Calculated properties

1. Fe6MgGe4, (0001) thin film, film thickness ~13 Å, plane indexed on the ordered lattice, Si replacing the outermost Ge atoms: GGA-PBEsol electronic density of states near the Fermi level (within about 0.2 eV) 0.836 states/eV per atom, spin polarisation in the vicinity of the Fermi level -48.04 %, largest single-site spin moment (m_max) 1.903 μB
2. Co3MoSi5 (P3m1), (11-20) surface, 3.8 Å thin film: LDA electron work function 4.91 eV
3. MoCr15Ta8 (R-3m): SCAN+rVV10 electronic density of states near the Fermi level (within about 0.4 eV) 0.981 states/eV per atom
4. Ca2SCl2 (R-3m), 2D sheet, 2-layer: LDA VBM depth below vacuum 7.38 eV
5. C15 HfCo2 (Fd-3m), Fe substituting for Co, 1 in 16: GGA-PBEsol electronic density of states near the Fermi level (within about 0.4 eV) 1.278 states/eV per atom, spin polarisation in the vicinity of the Fermi level -8.75 %, net μ_spin per cell 3.512 μB, largest single-site spin moment (m_max) 1.363 μB
6. AgAu2Nb (R3m), (11-20) surface, 8.7 Å thin film: N12 electronic density of states near the Fermi level (within about 0.2 eV) 0.660 states/eV per atom
7. CoLi2GeS4 (Pc), copper-for-cobalt substitution, 1 in every 4 substituted: LDA net μ_spin per cell 9.998 μB, largest single-site spin moment (m_max) 2.208 μB
8. TiSc4O4Se4 (C2/m), (100) surface, 13.1 Å thin film: HSE12s VBM depth below vacuum 4.01 eV
9. ZnCoMn2 (F-43m): LDA total magnetic moment per atom 1.71 μB per atom
10. Pd2Ti (I4/mmm), tungsten-for-palladium substitution, 1 in every 18 substituted: GGA-PBEsol electronic density of states near the Fermi level (within about 0.4 eV) 0.737 states/eV per atom
11. MoZnO4, 2D sheet: GGA-PBEsol conduction band minimum below the vacuum level 4.63 eV
12. Ni2CoTa (I-4m2): SevenNet-l3i5 (machine-learned potential) bulk modulus K 208 GPa
13. CaIn2PbCl6 (R3), neutral In interstitial, 30-atom cell: LDA (remark: doubtful) net μ_spin per cell 0.334 μB, largest single-site spin moment (m_max) 0.116 μB
14. Pb2Pd (I4/mcm), (100) surface, 17.2 Å thin film: GGA-PBEsol electron work function 3.92 eV
15. GaInAg2Te4 (I-42m), (100) surface, 6.3 Å thin film: r2SCAN+D3(BJ)-ATM (remark: doubtful: it includes the strain energy of another functional's geometry) surface energy 0.52 J/m²
16. CuBC4N4 (P-43m), arsenic-for-boron substitution, 1 in every 4 substituted: PET-MAD-S 1.6+D3(BJ) (machine-learned potential) ΔE_sub 4.00 eV
17. Al4GaInP6 (P3m1), neutral missing phosphorus atom (site 6 of 6), supercell of 36 atoms: r2SCAN+D4 largest single-site spin moment (m_max) 0.101 μB
18. Zr4RuAlC2 (P-6m2), (11-20) surface, 6.5 Å film: PBEsol+DMFT highest long-lived on-site d-electron moment in the paramagnetic (PM) phase 0.116 μB, largest instantaneous d-shell moment m_inst 1.530 μB, mass enhancement m*/m 1.030
19. GaCo2Fe (Fm-3m), titanium-for-gallium substitution, 1 in every 8 substituted: r²SCAN (remark: doubtful) ΔE_sub -0.39 eV
20. NbKCsFrO4 (I-4): r²SCAN mean atomic volume 24.0 Å^3/atom
21. MnHf5Sb2 (I4/mcm), (101) surface, 4.9 Å thin film: r²SCAN total magnetic moment per atom 0.01 μB per atom
22. CV2 (P-3m1), fluorine-for-carbon substitution, 1 in every 9 substituted: PBEsol+DMFT highest long-lived on-site d-electron moment in the paramagnetic (PM) phase 0.221 μB, largest instantaneous d-shell moment m_inst 1.851 μB
23. AgNiO2 (C2/c): HSE total magnetic moment per atom 0.25 μB per atom
24. Cu4Mn3Ge2 (P-62m), (10-10) surface, 6.0 Å thin film: HSE calculated energy gap 0.00 eV
25. Cd3Pb4S7 (Cm), neutral hydrogen interstitial defect, supercell of 42 atoms: HSE (remark: doubtful: the k-mesh, or the interpolation on it, may be too coarse) calculated max. energy gap near EF 1.151 eV
26. Ga2Cu4Au5 (C2/m), (100) surface, 8.5 Å thin film: HSE electron work function 4.51 eV
27. Cs2GeBr6 (Fm-3m), neutral missing germanium atom, relative to the pure elements, supercell of 36 atoms: BEEF-vdW (remark: doubtful: it includes the strain energy of another functional's geometry) formation energy 4.93 eV
28. D023 MgAg3 (I4/mmm), (100) surface, 10.2 Å film: r2SCAN+rVV10 electron work function 4.09 eV
29. Sc4PSe2S (P2/m), neutral sulfur interstitial, relative to the pure elements, supercell of 32 atoms: r²SCAN formation energy 2.18 eV
30. Cu4C4N4SeS3 (R3m): PET-OMat-S (machine-learned potential) bulk modulus K 47 GPa
31. wurtzite MgTe, phosphorus-for-magnesium substitution, 1 in every 24 substituted: HSE calculated max. energy gap near EF 1.479 eV, calculated E_gap (HOMO-LUMO) 1.479 eV, net μ_spin per cell 1 μB, largest single-site spin moment (m_max) 0.313 μB; vs experiment: undoped MgTe (β, wurtzite, P63mc): band gap = 3.49 eV (direct)
32. In2S2Se, neutral missing selenium atom in a sheet, supercell of 35 atoms: r2SCAN+SOC electron work function 5.25 eV